Simulation summary

crystal & symmetry & case & method & remark & result \\
\hline
gas-phase dissociative ionization e⁻ + EtCOMe → CH3CH2C(O)CH2⁺ (rearranged) + H + 2 e⁻ & - & parent molecule: 2-butanone & ωB97M-V//ωB97X-D3(BJ) & - & thermochemical threshold E_th(0 K) 10.68 eV \\
wurtzite ZnO & P63mc, No. 186 & Cu replacing Zn neighboring an O vacancy, charge +2, spin 1/2, about Cs symmetry, nucleus: Zn with 4 O at 1.94 to 2.02 Å, 2.89 Å from the atom with the most spin, mean of 2 alike & DD-PBE0 on HSE06 geometries & - & C_Q(⁶⁷Zn) 9.47 MHz; integrated spin magnetization in the atom's Voronoi volume 0.000 electrons \\
low-density a-InGaZnO4 (ρ = 5.24 g/cm³) & - & O atom (bonded to 2 In and 1 Ga; 3.52 Å from the defect) at interstitial H (charge -1; as a hydroxyl; nearest metals In at 2.5 Å, In at 2.7 Å, Zn at 2.8 Å, In at 2.8 Å and In at 3.1 Å) & DFT-r2SCAN & not checked against measurements; a learned potential made the glass; metals trap two of the electrons, and in HSE06 such forms are almost never as stable as charge +1; includes a lasting rearrangement of the glass; without the cell's charged background, about 0.2 eV higher per unit of positive charge; with the core hole its sign may differ & initial-state ΔBE(O 1s) vs. the O mean in the defect-free film 0.10 eV; initial-state chemical shift of the O 1s XPS binding energy from the same atom's defect-free value 0.23 eV \\
O_i in an m-HfO2(010) stack with Mo(110) electrodes on both sides & - & within the electrode, d = 3.4 Å from interface 1, 9.4×10¹³ cm^-2 & LAK & one site in one model; only its sign was checked against measurements & change in n-type Schottky barrier height, ΔSBH_n (positive with rising EWF) 0.01 eV \\
scission of surface-bound COH into surface-bound OH and a carbon adatom on the Al/Ir termination of IrAl(110) & - & - & rev-vdW-DF2 & not checked against measurements & reaction energy for separately adsorbed reactants and products 0.41 eV \\
Nb & Im-3m, No. 229 & freestanding NW (wire axis ∥ [111], D = 1.73 nm), temperature 300 K, axial current flow, 37 atoms in the 1D unit cell & RPBE on rescaled r2SCAN geometries & not checked against measurements; functionals differ widely on its moments; its moments gain little, and may vanish with more k-points; the k-mesh may miscount a channel & ballistic conductance at E − E_F = -0.2 eV 27.8 G₀; ballistic conductance at E − E_F = -0.1 eV 26.6 G₀; ballistic conductance at E − E_F = +0.1 eV 27.1 G₀; ballistic conductance at E − E_F = +0.2 eV 24.5 G₀ \\
an extra Ru atom in amorphous MgSiO3 & - & charge 0, mean over cells' lowest sites & DFT-r2SCAN & a learned potential made the glass & electrons lost by Ru according to Bader charge analysis 0.10 e; total magnetic moment 2 μB \\
cleavage of the Se(NCO)–NCO bond in gas-phase Se(NCO)2 & - & - & CCSD(T)//ωB97X-D3(BJ) & not checked against measurements & ΔE_diss(0 K) 2.51 eV \\
antipolar orthorhombic (Pbca) ZrO2 doped with 12.5 cat.% Sb, charge-compensated by oxygen vacancies on 3.12% of the O sites & - & 0 GPa, Zr28Sb4O62 quasirandom supercell, single configuration & r2SCAN+rVV10 & - & crystal volume per cation-sublattice site 34.38 Å3 \\
am-SiO2 with a surface OH concentration of 4.1 per nm² & - & P atom (in a molecule with no bond to the surface; bonded to 3 O and C) of intact adsorbed BuPO3H2, surface coverage 0.69 nm⁻² & HSE06 ΔSCF on r2SCAN+rVV10 geometries & not checked against measurements; one small patch, and a learned potential made the glass; the surface is metastable, as it has a lower form & core-level P 2p3/2 binding-energy shift (relative to P bonded to 3 O and C in gaseous BuPO3H2) 0.16 eV \\
AlMe2(OiPr) adsorbed on Si(100)-(2×1), with one H on each dimer atom & - & coverage 0.85 per nm², reacted: its O on 1 Si, its Al on 1 Si, inserted into a surface bond, and in the surface 1 Si-Si bond opened & HSE06-D3//r2SCAN+rVV10 & not checked against measurements; counts from the monomer, though the vapour can be largely dimers; other products may be lower & E_ads for reactive adsorption from the gas phase (negative if exothermic) -1.14 eV \\
TiBr4 on the bare copper (111) surface & - & 1.14 intact molecules per nm² & r2SCAN+rVV10 & this method missed its lab check & adsorption energy, negative when adsorption is favourable -1.97 eV \\
HCO* → CH* + O* on the (110) surface of RhAl & - & - & non-spin-polarized r2SCAN+rVV10//rev-vdW-DF2 & the same calculation in rev-vdW-DF2 missed its lab check; these minima needn't be the lowest & E_a (forward, from the last local minimum before the TS) 1.145 eV; transition-state energy relative to the local minimum just after it on the reaction path 1.051 eV \\
WCl2(NH2)⁻ formation by gas-phase elimination of atomic Cl from WCl3(NH2)⁻ & - & - & ωB97M-V//ωB97X-D3(BJ) & not checked against measurements; a ground state's spin is unsure & fragmentation energy at 0 K 4.75 eV \\
bare C54-TiSi2(001) & - & reaction Hf(NMe2)4 → Hf(NMe2)3* + NMe2* (Hf(NMe2)4 = tetrakis(dimethylamido)hafnium) at a full inhibitor layer of (dimethylamino)trimethylsilane (bound by SiMe3(NMe2) → SiC3H9* + C2H6N*; 1.3 per nm²), less one molecule per cell,, 1.57 nm² cell, gas at 10 Pa & transition-state theory on rev-vdW-DF2//r2SCAN+rVV10 & not checked against measurements; the product can fall back, so it assumes a further step that takes 1 s; the slab has a lower form; with estimated vibrations & log10 of the net turnover frequency in s⁻¹ at 150 °C, neglecting competing reactions 2.9; log10 of the net turnover frequency in s⁻¹ at 250 °C, neglecting competing reactions 2.6; log10 of the net turnover frequency in s⁻¹ at 350 °C, neglecting competing reactions 2.4 \\
SiCl2F* → SiClF* + Cl* on the Si-terminated CoSi2(111) surface & - & - & RPBE//rev-vdW-DF2 & - & E_TS − E_IS, with the adsorbed reactant as initial state 0.38 eV \\
free-standing brookite TiO2(100) slab with 6 cation layers & - & orientation given for a 9.2 × 5.4 × 5.1 Å bulk cell, each surface carrying 4 adsorbed H2O per 28 Å² & r2SCAN+rVV10 & not checked against measurements & average Bader charge on surface H2O species coordinated to 1 metal atom 0.02 e \\
the reaction Ru(acac)2(CO)* → Ru(acac)2* + CO* on Al-terminated RuAl(100) & - & acac: acetylacetonate & rev-vdW-DF2 & this method missed its lab check; the saddle has no imaginary mode on a rigid slab & E_TS − E_IS, with the adsorbed reactant as initial state 1.48 eV \\
aqueous-phase reaction between H2O and SiF2(OH)(OSiF3) forming SiF3(OH) and SiF2(OH)2 & - & in pure water, 1 M undissociated molecules, continuum solvation only & ωB97M-V/SMD//B3LYP-D4 & checked against only a few measurements & free-energy change ΔG from reactants to products at 25 °C -11.0 kJ mol⁻¹; ΔE_rxn (electronic) 7.2 kJ mol⁻¹ \\
surface reaction CH3OH_ads → CH3O_ads + H_ads on Rh(111) with 6.0 × 10¹⁴ cm⁻² of preadsorbed CO & - & A = 1.01 nm² & RPBE//rev-vdW-DF2 & not checked against measurements & reaction energy for separately adsorbed reactants and products 0.18 eV \\
an extra Al atom in amorphous SiOCN with 11% H & - & charge +2, Fermi level at mid-gap, mean over cells' lowest sites & DFT-r2SCAN & not checked against measurements; the glass is a bond-switching model; charge or spin leaves the guest in some cells & solution energy with bulk aluminum as the reference state 2.85 eV; solution energy with a gas-phase Al atom as reference -0.73 eV \\
gas-phase dissociative electron attachment e⁻ + MoO(NMe2) → Mo(NMe2) + O⁻ & - & - & ωB97M-V//ωB97X-D3(BJ) & not checked against measurements; unsure, as CCSD(T) disagrees & thermochemical threshold E_th(0 K) 5.08 eV \\
zinc-blende GaAs & F-43m & Cu on Ga's site, with the pure elements as reservoirs & rev-vdW-DF2 with HSE06 band edges & not checked against measurements & defect formation enthalpy with the Fermi energy at midgap 1.40 eV; ground-state defect charge for E_F − E_V = E_g/2 -2 e \\
monoclinic HfO2 & P21/c & Co on Hf's site, charge +1, spin 1, about C1 symmetry, nucleus: Hf with 7 O at 2.03 to 2.37 Å, 4.1 Å from the atom with the most spin & DD-PBE0 on HSE06 geometries & hardly checked against measurements for such a metal; a lower, rearranged state exists; the ground state is unsure; the isotropic part lacks core polarization & A_iso(¹⁷⁷Hf) -5.70 MHz; b(¹⁷⁷Hf) in A∥ = a + 2b -0.35 MHz \\
gas-phase dissociation AlMe2(NHtBu)⁻ → AlMe(NHtBu)⁻ + CH3 & - & - & ωB97M-V//ωB97X-D3(BJ) & not checked against measurements; the ion is at best metastable & fragmentation energy at 0 K 2.27 eV \\
gas-phase dissociative ionization e⁻ + MoCp2(OH) → MoCp(OH) + Cp⁺ + 2 e⁻ & - & - & ωB97M-V//ωB97X-D3(BJ) & not checked against measurements & thermochemical threshold E_th(0 K) 11.54 eV \\
amorphous Si3N4 surface with 4.3 NH2 nm⁻² and 4.3 NH nm⁻² & - & H2O adsorbed on a full inhibitor layer of acetic acid (bound by AcOH + NH2* → C2H3O2* + NH3; 4.3 per nm²), supercell area of 1.16 nm² & transition-state theory on optB88-vdW//r2SCAN+rVV10 & r2SCAN+rVV10 missed its lab check on layers' densities and losses; one patch of a glass that a learned potential made; the slab has a lower form & Arrhenius desorption activation energy of the intact molecule at 250 °C 0.51 eV; log10 of the first-order rate constant for molecular desorption in s⁻¹ at 150 °C 9.8; log10 of the first-order rate constant for molecular desorption in s⁻¹ at 250 °C 11.0; log10 of the first-order rate constant for molecular desorption in s⁻¹ at 350 °C 11.7; log10 of the first-order rate constant for molecular desorption in s⁻¹ at 450 °C 12.3 \\
gas-phase cleavage of the parent ion PH2(NH2)⁺ into the fragment ion PH(NH2)⁺ and atomic H & - & - & ωB97M-V//ωB97X-D3(BJ) & not checked against measurements & fragmentation energy at 0 K 1.94 eV \\
clean AlN(10-10) & - & etch step SOCl2(g) → Cl (on 1 Al) + SOCl (on 1 Al and 1 N) (SOCl2 breaking its S-Cl bond), in-plane cell area of 0.93 nm² & RPBE//r2SCAN+rVV10 & not checked against measurements & energy change on forming the product from the separated reactants -3.43 eV \\
isolated Pb atom on a single MoS2 layer & - & - & DFT-PBEsol & the same calculation in r2SCAN+rVV10 missed its lab check on barriers & lowest hopping diffusion barrier 0.084 eV \\
isolated Nb⁰–Te⁰ atom pair & - & energies in the center-of-mass system, collision at zero impact parameter, lowest state found & scalar-relativistic Hartree-Fock & not checked against measurements & r_min at 1 eV 2.128 Å; r_min at 3 eV 2.021 Å; r_min at 10 eV 1.819 Å; r_min at 30 eV 1.568 Å; r_min at 100 eV 1.251 Å; r_min at 300 eV 0.964 Å \\
the reaction CHCCHCCHCHO* → CHCCHCCHCO* + H* on Ru(0001) & - & - & rev-vdW-DF2 & not checked against measurements & reaction energy for separately adsorbed reactants and products -0.46 eV \\